DFT results

Lu2PbI2 (space group R-3m) by optB88-vdW (remark: doubtful: the gap is so narrow that the bands may be crossed or inverted) -> calculated E_g 0.05 eV
LaLiSTe (space group R-3m), +1.5% biaxial strain in the (10-10) plane, other dimensions held by HSE12s -> calculated smallest direct gap 3.246 eV, E(ε) − E(0) 3.732 meV atom⁻¹, mean in-plane normal stress in the tension-positive convention 1.393 GPa
WSiC₂ (space group P6₃mc, hexagonal) by HSE06 (remark: doubtful: it includes the strain energy of another functional's geometry) -> ΔE_f 0.35 eV per atom
Al₂Ca₂Se₅ (space group P3̄m1, trigonal) by r2SCAN+D3(BJ) (remark: without LO-TO splitting) -> highest-frequency Γ mode without LO–TO splitting 476 cm^-1
Nb₅Ge (space group Cmmm, orthorhombic) by TPSS -> calculated E_g 0.00 eV
NiPtGeSi (space group Pmm2, orthorhombic), pressurized to 5 GPa by PBEsol -> average volume per atom 13.3 Å³ per atom
ZnLaGe (space group P4/nmm, tetragonal) by revTPSS -> density of states N(E) averaged over approximately E_F ± 0.2 eV 0.997 states/eV per atom
K2NiF4-type dibarium stannate by r2SCAN -> minimum optical phonon frequency ω_min at the Γ point (imaginary modes negative) 90.64 cm^-1, Tr(κ_L)/3 at room temperature 5.850 W/m·K, in-plane (⊥ c) lattice thermal conductivity at room temperature 6.487 W/m·K, lattice contribution to the c-axis thermal conductivity at room temperature 4.578 W/m·K, orientation-averaged phonon thermal conductivity at room temperature for isotopically pure material 5.881 W/m·K